Calculated properties

The (0001) facet of CaBi₂S₄ [#166] was studied in r²SCAN+rVV10, where its IP equals 6.76 eV.